Simulation summary

polar orthorhombic (Pca21) ZrO2 with Ga on 12.5% of the cation sites and Ta on 12.5% of the cation sites, stress-free, one quasi-random Zr24Ga4Ta4O64 cell
functional: DFT (PBEsol)
remark: not checked against measurements
Hill bulk modulus: 159 GPa
Hill shear modulus: 83 GPa

amorphous In-Zn mixed oxide with a molar In-to-Zn ratio of 1:2, O atom (neighbours Zn at 1.90 Å (which has 4 O), Zn at 2.01 Å (5 O), In at 2.10 Å (5 O)), sample 1, generated by quenching, no defect introduced
functional: HSE06 ΔSCF on r2SCAN geometries
remark: not checked against measurements; a learned potential made the glass
core-level O 1s binding-energy shift (relative to its element's mean in the defect-free film): -0.43 eV

W(110), with half a layer of O in threefold hollows (2×1), etch step HF(g) → F (on 1 W) + H (on 1 O) (HF splitting its H-F bond, starting over W and O), periodic surface cell, 1.13 nm² in area
functional: RPBE//r2SCAN+rVV10
remark: not checked against measurements
activation barrier (from the adsorbed state): 0.10 eV
transition-state energy (relative to the separated reactants): 0.16 eV
reverse barrier: 0.44 eV
overall barrier (largest rise from any state to a later one): 0.16 eV

amorphous SiBCN with 8% H (modelled as Si28B24N54C8H10), reaction Si-N + H2O → Si-OH + H-N of one molecule with one Si-N bond, at one 1.71 Å bond picked as typical, with the attacked Si bonded to 3 N and 1 C, and the leaving N to 1 H and 2 Si at angles of 114° and 128° to the bond
functional: r2SCAN+rVV10
remark: this method missed its lab check on reaction energies; the glass is a bond-switching model; this glass's gap and easiest reactions may be those of defects; the attacked bond doesn't fully break
reaction energy (from the free gas and the empty glass, negative if favourable): 1.09 eV